Computed values

rhombohedral ordered Sc₀.₇₅In₀.₂₅N (space group R-3m), -3% biaxial strain in (0001), no Poisson relaxation; GGA-PBEsol; mean nearest-neighbor separation: 2.201 Å; shortest In nearest-neighbour distance: 2.261 Å; largest In–ligand distance in the first coordination shell: 2.261 Å
InSbSe₂Te, ultrathin sheet, keeping the BiSbSe₂Te lattice; GGA-PBEsol; mean nearest-neighbor separation: 2.818 Å; separation of the outermost nuclei along the surface normal: 6.694 Å; mean distance d_avg of the 6 nearest atoms from the In site: 2.902 Å
tetragonal RbAsTe₂ (space group P4/mbm), keeping the KAsTe₂ lattice; r²SCAN; mean nearest-neighbor separation: 2.977 Å; mean distance d_avg of the 14 nearest atoms from the Rb site: 3.833 Å
ZrPbPBr, sheet, +0.8% biaxial strain in its plane; GGA-PBEsol; mean nearest-neighbor separation: 2.657 Å; separation of the outermost nuclei along the surface normal: 7.415 Å; shortest Pb nearest-neighbour distance: 2.652 Å; largest Pb–ligand distance in the first coordination shell: 2.652 Å
trigonal ordered Cd₀.₅Mg₀.₅S₀.₅Se₀.₅ (space group P3m1), +1.5% biaxial strain in (0001), no Poisson relaxation; GGA-PBE; mean nearest-neighbor separation: 2.546 Å; shortest Mg nearest-neighbour distance: 2.481 Å; largest Mg–ligand distance in the first coordination shell: 2.613 Å
cubic perovskite SrZrO₃; GGA-PBEsol (remark: doubtful); mean nearest-neighbor separation: 2.235 Å; mean distance d_avg of the 6 nearest atoms from the Zr site: 2.064 Å
monoclinic NiAg₂Hg (space group C2/m), +1.6% biaxial strain in (100), no Poisson relaxation; GGA-PBE; mean nearest-neighbor separation: 2.753 Å; shortest Hg nearest-neighbour distance: 2.845 Å; largest Hg–ligand distance in the first coordination shell: 3.032 Å
NiCu3As2 (space group P-4m2), on the lattice of PtCu3As2; LDA; mean nearest-neighbor separation: 2.497 Å; mean distance d_avg of the 12 nearest atoms from the Ni site: 2.594 Å
trigonal TiCr₃Al₂C₂ (space group P3m1), shear strain of +2.25% between the [1-100] and [11-20] directions; GGA-PBEsol; mean nearest-neighbor separation: 2.128 Å; shortest Al nearest-neighbour distance: 2.633 Å; largest Al–ligand distance in the first coordination shell: 2.894 Å
trigonal ordered Hg₀.₂₅Zn₀.₇₅S (space group P3m1), +1.5% biaxial strain in (0001), no Poisson relaxation; GGA-PBE; mean nearest-neighbor separation: 2.398 Å; shortest S nearest-neighbour distance: 2.363 Å; largest S–ligand distance in the first coordination shell: 2.570 Å
cubic SrTiO₃, uniaxial ε_[111] = +2.4%, ε⊥ = 0; LDA; mean nearest-neighbor separation: 2.103 Å; shortest O nearest-neighbour distance: 1.946 Å; largest O–ligand distance in the first coordination shell: 1.946 Å
tetragonal La₂FeScO₆ (space group P4/mmm), keeping the La₂FeAlO₆ lattice; LDA; mean nearest-neighbor separation: 2.002 Å; mean distance d_avg of the 6 nearest atoms from the Sc site: 1.906 Å
trigonal HfSiCSn (space group P3m1), keeping the GeSiCSn lattice; rVV10; mean nearest-neighbor separation: 2.286 Å; avg. 1NN shell distance (Hf site): 2.802 Å
Sc4HfZrO10 (space group Amm2), -1.5% biaxial strain in the (001) plane, other dimensions held; GGA-PBEsol; mean nearest-neighbor separation: 2.018 Å; shortest Sc nearest-neighbour distance: 1.998 Å; largest Sc–ligand distance in the first coordination shell: 2.248 Å
InSb₃Se₃Te₃, ultrathin sheet, keeping the BiSb₃Se₃Te₃ lattice; GGA-PBEsol; mean nearest-neighbor separation: 2.836 Å; separation of the outermost nuclei along the surface normal: 7.156 Å; mean distance d_avg of the 6 nearest atoms from the In site: 2.935 Å
tetragonal Fe₂CoNi (space group P4/mmm), uniaxial ε_[100] = -2.25%, ε⊥ = 0; GGA-PBEsol; mean nearest-neighbor separation: 2.436 Å; shortest Fe nearest-neighbour distance: 2.436 Å; largest Fe–ligand distance in the first coordination shell: 2.491 Å
orthorhombic TaNbCN (space group Pmm2), keeping the TaWCN lattice; GGA-PBE; mean nearest-neighbor separation: 2.221 Å; mean distance d_avg of the 6 nearest atoms from the Nb site: 2.225 Å
orthorhombic ordered WGe₀.₅Si₁.₅ (space group Amm2), +1.6% biaxial strain in (001), no Poisson relaxation; GGA-PBEsol; mean nearest-neighbor separation: 2.612 Å; shortest W nearest-neighbour distance: 2.629 Å; largest W–ligand distance in the first coordination shell: 2.700 Å
Sr2MnFeO6 (space group P4/mmm), +1.6% biaxial strain in the (100) plane, other dimensions held; GGA-PBEsol; mean nearest-neighbor separation: 2.072 Å; shortest Mn nearest-neighbour distance: 1.920 Å; largest Mn–ligand distance in the first coordination shell: 1.922 Å
B1 CsCl, +2% biaxial strain in (001), no Poisson relaxation; GGA-PBEsol; mean nearest-neighbor separation: 3.450 Å; shortest Cs nearest-neighbour distance: 3.450 Å; largest Cs–ligand distance in the first coordination shell: 3.519 Å
cubic AgSb₃ (space group Pm-3m), keeping the AgBi₃ lattice; GGA-PBE; mean nearest-neighbor separation: 3.446 Å; mean distance d_avg of the 12 nearest atoms from the Sb site: 3.446 Å
tetragonal ordered In₀.₅Al₀.₅N (space group P-4m2), keeping the GaAlN₂ lattice; GGA-PBEsol; mean nearest-neighbor separation: 1.873 Å; mean distance d_avg of the 4 nearest atoms from the In site: 2.037 Å
cubic Sc₃BSn (space group Pm-3m), keeping the Sc₃BPb lattice; GGA-PBE; mean nearest-neighbor separation: 2.537 Å; mean distance d_avg of the 12 nearest atoms from the Sn site: 3.314 Å
TaVO5 (space group I4mm), on the lattice of TaNbO5; GGA-PBEsol; mean nearest-neighbor separation: 1.865 Å; mean distance d_avg of the 5 nearest atoms from the V site: 1.857 Å
trigonal InAl₅N₅Sb (space group P3m1), +2% biaxial strain in (0001), no Poisson relaxation; GGA-PBEsol; mean nearest-neighbor separation: 1.992 Å; shortest Sb nearest-neighbour distance: 2.891 Å; largest Sb–ligand distance in the first coordination shell: 3.535 Å
tetragonal YCuCoP₂ (space group I-4m2), uniaxial ε_[001] = -4.5%, ε⊥ = 0; GGA-PBE; mean nearest-neighbor separation: 2.398 Å; shortest Y nearest-neighbour distance: 2.954 Å; largest Y–ligand distance in the first coordination shell: 3.010 Å
cubic Ti₂C, +1% biaxial strain in (001), no Poisson relaxation; GGA-PBEsol; mean nearest-neighbor separation: 2.093 Å; shortest Ti nearest-neighbour distance: 2.093 Å; largest Ti–ligand distance in the first coordination shell: 2.100 Å
GaAlN2 (space group R-3m), on the lattice of ScAlN2; GGA-PBEsol; mean nearest-neighbor separation: 2.122 Å; mean distance d_avg of the 6 nearest atoms from the Ga site: 2.165 Å
orthorhombic TaWMo₂Se₈ (space group Pmm2), +2.4% biaxial strain in (010), no Poisson relaxation; PBE+D3(BJ); mean nearest-neighbor separation: 2.558 Å; shortest W nearest-neighbour distance: 2.552 Å; largest W–ligand distance in the first coordination shell: 2.558 Å
cubic Sr₂ScReO₆ (space group Fm-3m), +2.25% biaxial strain in (001), no Poisson relaxation; GGA-PBEsol; mean nearest-neighbor separation: 2.141 Å; shortest O nearest-neighbour distance: 1.932 Å; largest O–ligand distance in the first coordination shell: 2.111 Å
trigonal Cd₆Te₅Se (space group P31m), +2.4% biaxial strain in (0001), no Poisson relaxation; GGA-PBE; mean nearest-neighbor separation: 2.835 Å; shortest Se nearest-neighbour distance: 2.738 Å; largest Se–ligand distance in the first coordination shell: 2.760 Å
trigonal HfTi₂CN₂ (space group P3m1), keeping the HfZr₂CN₂ lattice; GGA-PBEsol; mean nearest-neighbor separation: 2.262 Å; mean distance d_avg of the 6 nearest atoms from the Ti site: 2.271 Å